crystal	case	theory	remark	result
aqueous cleavage of the Ti-N bond of Ti(OOH)(OH)2-NHTi(OH)3 (a cluster model of titanium nitride in peroxide) by acid hydrolysis with H3O⁺	3 extra explicit H2O, [etchant] = 1 M, hydrolysis pathway	PBE0-D3(BJ)/SMD//B3LYP-D4	this method missed its lab check; the change with temperature is unreliable; the metal has fewer neighbors than in many solids, so may react far more easily than its film; the metal may hold too few waters; ωB97M-V's barriers on metals are below measured ones; forms with a further bridge, which can be much lower, were left out	log10 of the Eyring rate per bond in s⁻¹ (80 °C, 1 mol/L of etchant) 7.6; log10 of the Eyring rate per bond in s⁻¹ (160 °C, 1 mol/L of etchant) 6.6
Si–N bond cleavage by aqueous OH⁻ in the silicon nitride cluster model SiF$_{3}$-N(SiH$_{3}$)$_{2}$	3 additional explicit H₂O, etchant at 1 mol L⁻¹, associative reaction path	r²SCAN-D4/SMD//B3LYP-D4	this method missed its lab check; the change with temperature is unreliable; ωB97M-V's Si-N barriers are far below those from measured etch rates	log10 of the Eyring rate per bond in s⁻¹ (80 °C, 1 mol/L of etchant) 2.1
the aqueous oxidation of the Si-Si bond of Si(SiH3)(PH2)(OH)-SiH3 (a cluster model of silicon with phosphorus) by peracetic acid	3 further explicit waters, etchant at 1 mol/L, multistep oxidation	ωB97M-V/C-PCM//B3LYP-D4	this method missed its lab check; the change with temperature is unreliable	log10 of the Eyring rate per bond in s⁻¹ (80 °C, 1 mol/L of etchant) -3.2
aqueous cleavage of the B-N bond of B(NH2)(OH)-NHB(NH2)2 (a cluster model of boron nitride) by F⁻	3 additional explicit H₂O, etchant at 1 mol L⁻¹, associative reaction path	DLPNO-CCSD(T)/CBS//B3LYP-D4 plus ωB97M-V/SMD solvation	this method missed its lab check; the change with temperature is unreliable	log10 of the Eyring rate per bond in s⁻¹ (80 °C, 1 mol/L of etchant) -3.6